First-principles data

Sn3Ba2S8 (space group C2/m), selenium-for-sulfur substitution (Se_{S}) (site 2 of 3), 1-in-16 replacement | GGA-PBEsol | theoretical largest energy gap near the Fermi level 0.872 eV | theoretical energy gap between occupied and unoccupied states 0.872 eV
CdK4Cl6 (space group R-3c), neutral chlorine vacancy defect (Vac_{Cl}), calculated in a cell of 44 atoms | r²SCAN | theoretical largest energy gap near the Fermi level 2.932 eV | theoretical energy gap between occupied and unoccupied states 1.022 eV